Simulation summary

Task: estimate the DFT-r2SCAN result for a hydrogen–vacancy defect pair (H(i)–V(Sn)) in tetragonal SnO (charge -1, C1 but nearly Cs symmetry, atom: the defect's H, with 1 O as neighbours).
Answer: d(H···O) to the closest acceptor that O–H points towards 2.35 Å, O···O distance to the nearest acceptor that the O–H bond points toward 2.76 Å and angle at H between the donor O and the nearest acceptor (O) that the O-H group faces 104 °